AlNO4 in P21 was studied in DFT (PBEsol), where its static relative permittivity equals 6. Al$_{7}$C$_{2}$GaO$_{8}$ in Cm was studied in DFT (r2SCAN), where its static relative permittivity equals 6.